Computed values

stannite-type copper zinc tin sulfide, Cd$_{Cu}$ defect, 1 of 10 replaced
functional: DFT-HSE06
calculated maximum bandgap in the neighbourhood of the Fermi energy: 0.937 eV
calculated energy gap between occupied and unoccupied states: 0.000 eV